Simulation summary

We ran r²SCAN on La2PtCu3As4 (P-4m2) and found that its unscreened plasma energy of free electrons is 4.08 eV, its least unscreened plasma energy over polarisations is 2.10 eV, its lowest plasmon is 14.94 eV, its sunlight absorbed by an opaque piece is 46 %, its daylight through a 10 nm film is 23 % and its width of hyperbolic range is 0.00 eV.
We ran r²SCAN on ordered Hf₀.₅Ti₁.₅Mn (P4/mmm, no. 123) and found that its unscreened plasma energy of free electrons is 4.46 eV, its least unscreened plasma energy over polarisations is 2.75 eV, its lowest plasmon is 17.55 eV, its plasmonic quality −ε1/ε2 at 633 nm is 0.05, its sunlight absorbed by an opaque piece is 41 % and its daylight through a 10 nm film is 33 %.
When Mg₃PtZn (Pmmn, no. 59) is calculated with r²SCAN, the unscreened plasma energy of free electrons is 6.65 eV, the least unscreened plasma energy over polarisations is 6.28 eV, the lowest plasmon is 11.40 eV, the plasmonic quality −ε1/ε2 at 633 nm is 1.3, the sunlight absorbed by an opaque piece is 23 % and the daylight through a 10 nm film is 31 %.
We ran r²SCAN on Zr₄N₃S (P6₃/mmc, no. 194) and found that its unscreened plasma energy of free electrons is 4.38 eV, its least unscreened plasma energy over polarisations is 3.01 eV, its lowest plasmon is 15.76 eV, its plasmonic quality −ε1/ε2 at 633 nm is 0.48, its sunlight absorbed by an opaque piece is 31 % and its daylight through a 10 nm film is 23 %.